Calculations on orthorhombic K1 N5 (No. 62) with DFT-r2SCAN yield a closest N–N contact distance of 1.32 angstrom and a K–N nearest-neighbor distance of 2.89 angstrom.
With r2SCAN+U, we obtain for trigonal Ba1 Ca1 Co1 F6 (No. 163) a mean Bader atomic volume of barium of 26.6 Å³, a mean Bader atomic volume of calcium of 11.7 Å³, a mean Bader atomic volume of cobalt of 9.3 Å³ and a mean Bader atomic volume of fluorine of 17.2 Å³.
With DFT-r2SCAN, we obtain for MgRuCuZn (Pmmm) a Mg–Cu nearest-neighbor distance of 2.61 angstrom and a Ru–Zn nearest-neighbor distance of 2.61 angstrom.
Calculations on CaNi5P3 (Cmcm) with DFT-r2SCAN yield a colour parameter L* of 78, a CIELAB a* (+ red, − green) of -4, a b* of 8 and a metric chroma C*$_{ab}$ of 8.
Calculations on K3Ce2ScSe6 (C2/m) with r2SCAN+rVV10 yield an energy above the hull (EAH) of 20 meV/atom, a cohesive energy (E$_{coh}$) of 4.62 eV atom⁻¹ and a theoretical density of 4.32 g cm⁻³.
Calculations on recoil-free γ-ray resonance absorption by iridium-193 in orthorhombic B3 Ir1 W3 (No. 63) with DFT-r2SCAN yield a δ(Ir) relative to metallic Ir of 0.44 mm/s.
With DFT-r2SCAN, we obtain for LaPd2Au (Pmma) a volume-normalized absorption cross section of a small nanosphere in water (400–700 nm) of 17 μm²/μm³ and a volume-normalized absorption cross section of a small nanosphere in water (700–1350 nm) of 5.6 μm²/μm³.
With r2SCAN+rVV10, we obtain for monoclinic Na3 Sc1 Tb2 Te6 (No. 12) a Sc–Te nearest-neighbor distance of 2.97 angstrom, a Tb–Te nearest-neighbor distance of 3.07 angstrom and a Na–Te nearest-neighbor distance of 3.17 angstrom.
Calculations on monoclinic Au4 Mn2 Pd3 (No. 12) with DFT-r2SCAN yield a density of states at the Fermi energy including spin-orbit interaction of 0.29 per eV per atom.
With DFT-HSE06, we obtain for orthorhombic Au2 Ca1 F8 (No. 58) a calculated electronic band gap of 4.73 eV.
Calculations on K2Ho2US6 (C2/m) with r2SCAN+rVV10 yield an average electron effective mass of 24.00 m₀.
With DFT-r2SCAN, we obtain for BaCuIn2Ge (I4mm) an absorptive part ε$_2$ of the interband dielectric function averaged from 800 to 2500 nm of 18.